Calculated properties

crystal, case, theory, remark, "dopant solution energy per Ca atom, rock-salt CaO consumed and monoclinic HfO₂ released [eV per Ca]", change in vacuum level difference upon doping (initially higher-E_vac face minus initially lower-E_vac face) [eV]
polar o-phase (Pca21) Hf₀.₅Zr₀.₅O₂ (100) film with 6 layers of metal ions and vacuum on both sides, "P along c, Hf/Zr alternating planes, 1×2, bare, 1×Ca_Hf and 1×V_O per 51 Å² cell, dopants in cation layer 2 from the undoped film's lower-vacuum-level face", PBEsol on r²SCAN+rVV10 geometries, not checked against measurements; includes a move of the O vacancy to the surface, 0.398, 0.13